DFT results

Q: What does r²SCAN give for an Ag atom occupying an In lattice site (AgIn) in TiAl3-type Pd3In (1 in 8)?
A: The lattice constant a is 4.111 Å, the lattice constant c is 7.537 Å, the mean distance from the doped site to its 12 nearest neighbours is 2.827 Å and the change in volume per atom is -0.404 %.

Q: What does MACE-MPA-0 (machine-learned potential) give for a neutral B vacancy in ScIrCoB2 (space group I-4m2) (25-atom cell, from the pure elements)?
A: The formation energy is 1.95 eV.

Q: What does PBEsol+D3(BJ) give for the (001) face of LaAl3O6 (space group No. 15) (5.4 Å film)?
A: The ionization energy is 5.26 eV.

Task: estimate the r²SCAN result for a Li atom occupying a Cu lattice site (LiCu) (site 2 of 2) in Cu3SiTe4 (space group No. 121) (1 in 12).
Answer: lattice constant a 5.888 Å, lattice constant c 11.93 Å, mean distance from the doped site to its 4 nearest neighbours 2.642 Å and change in volume per atom 0.904 %

Q: What does r²SCAN+D3(BJ)-ATM give for BiGaO3 (space group No. 148)?
A: The formation energy is -1.66 eV per atom.

Task: estimate the BEEF-vdW result for the (101) surface of Ti2Co (space group I4/mmm) (11.3 Å film) (remark: doubtful: it includes the strain energy of another functional's geometry).
Answer: surface energy 2.33 J/m²

Q: What does r²SCAN+rVV10 give for the (110) surface of RuCoNi (space group I4mm) (10.8 Å film) (remark: doubtful: it includes the strain energy of another functional's geometry)?
A: The surface energy is 2.76 J/m².

Task: estimate the vdW-DF result for a Pb atom occupying a Ga lattice site (PbGa) (site 2 of 5) in Ga5As4Sb (space group No. 8) (1 in 15) (remark: doubtful: it includes the strain energy of another functional's geometry).
Answer: substitution energy 1.20 eV

Q: What does r²SCAN+SOC give for a Ta atom occupying a W lattice site (Ta_{W}) (site 2 of 3) in V6W5Mo (space group No. 12) (1 in 10) (remark: doubtful: it includes the strain energy of another functional's geometry)?
A: The substitution energy is 0.21 eV.

Q: What does LDA give for the (010) face of YWO4 (space group No. 65) (3.4 Å film)?
A: The calculated band gap is 0.00 eV.

Q: What does TM give for the (100) face of MgLaPt (space group No. 129) (6.3 Å film)?
A: The work function is 3.29 eV.

Task: estimate the r²SCAN result for the (11-20) face of Y2SbTe (space group No. 166) (6.5 Å film).
Answer: density of states within about 0.2 eV of the Fermi level 0.435 states/eV per atom

Q: What does PBEsol give for the (001) face of KTcO3 (space group No. 11) (6.5 Å film)?
A: The mean distance to the nearest neighbour is 1.988 Å, the distance between the film's outermost nuclei is 4.466 Å and the shortest distance between two atoms is 1.695 Å.

Q: What does r²SCAN+rVV10 give for the (11-20) face of Fe2Co (space group No. 164) (7.9 Å film)?
A: The work function is 4.99 eV.

Q: What does LDA give for a neutral H interstitial (H_{i}) in Mg6CdZnO8 (space group No. 65) (32-atom cell)?
A: The calculated widest gap near the Fermi level is 1.180 eV and the calculated gap between filled and empty levels is 0.000 eV.

Q: What does HSE06 give for Mg4Pd3Au (space group No. 166) (remark: doubtful: it includes the strain energy of another functional's geometry)?
A: The formation energy is -0.79 eV per atom.

Q: What does rVV10 give for CaAuSb (space group P63mc) (remark: doubtful: it includes the strain energy of another functional's geometry)?
A: The formation energy is -0.77 eV per atom.

Task: estimate the MACE-MPA-0 (machine-learned potential) result for a S atom occupying a C lattice site (SC) (site 2 of 3) in Zr4Ta2C5 (space group No. 12) (1 in 15).
Answer: substitution energy -0.36 eV

Q: What does PBEsol give for the (100) surface of Zn7Al (space group I4/mmm) (5.8 Å film)?
A: The surface energy is 1.07 J/m².

Q: What does WC give for a Pt atom occupying a Li lattice site (PtLi) in ferroelectric LiNbO3 (space group No. 161) (1 in 14)?
A: The net spin moment of the cell is 1 μB and the largest spin moment on one atom is 0.694 μB.

Q: What does r²SCAN give for an Y atom occupying a La lattice site (YLa) (9-fold site) in La4NiGa3 (space group No. 25) (1 in 16)?
A: The substitution energy is -0.14 eV.

Q: What does LDA give for MgZn4Se5 (space group I-4)?
A: The hole mass (harmonic mean over directions) is 0.233 m_e.

Task: estimate the r²SCAN result for Zr4SnSiGe2 (space group No. 8).
Answer: density of states within about 0.4 eV of the Fermi level 0.324 states/eV per atom and energy of mixing from Zr2SiGe and Zr2SnGe in the Pmc21 structure 10.16 meV/atom

Task: estimate the HSE06 result for Ge substituting for Fe in L12 Fe3Pt (space group Pm-3m) (1 in 24) (remark: doubtful: the cells may differ in a second way, such as a distortion that only some of them made, so their differences needn't come from the stated change).
Answer: substitution energy -1.73 eV